Task: estimate the DD-PBE0 on HSE06 geometries result for the Zr–In complex (Zr_Hf–In_Hf) in monoclinic HfO2 (P21/c) (charge +1, spin 1, about C1 symmetry, nucleus: Hf with 7 O at 2.07 to 2.19 Å, 3.71 Å from the atom with the most spin) (remark: the isotropic part lacks core polarization).
Answer: A_iso(¹⁷⁷Hf) -10.9 MHz and ¹⁷⁷Hf anisotropic hyperfine parameter b (A∥ = a + 2b) 0.36 MHz